First-principles data

rock-salt BaS (Fm-3m); r2SCAN meta-GGA; electron effective mass: 0.43 m_e